BaPdO3 (No. 182) / DD-PBE0 / calculated band gap 3.67 eV